We ran GFN1-xTB (tight binding) on CoNiSi4 (space group P4/mmm) and found that its energy of mixing ΔE_mix (reference states: CoSi2 and NiSi2, both in space group Fm-3m) is -9.236 meV per atom.